- AgCrHfSe$_4$ (Imma, no. 74): r2SCAN shifted to the HSE06 gap RI (long-wavelength limit) 3.12, ε$_{inf}$ 9.75, RI at 589 nm 3.49, long-wavelength birefringence 0.085, double refraction for 589 nm light 0.218, photon energy hν at the 1 per micron onset of direct absorption 1.29 eV
- Ga$_2$Te$_2$ICl (Cm, no. 8): r2SCAN+rVV10 electron effective mass m* 0.34 m_e
- TlAgTe (Pnma): r2SCAN+rVV10 electron effective mass m$_e$* along the a direction 0.20 m_e, conduction-band effective mass along c 0.24 m_e, effective mass of electrons along the crystallographic b axis 0.26 m_e
- strontium sulfoapatite (Sr$_{10}$(PO$_4$)$_6$S): HSE06 calculated min. direct gap 4.71 eV, calculated E$_g$ (with SOC) 4.70 eV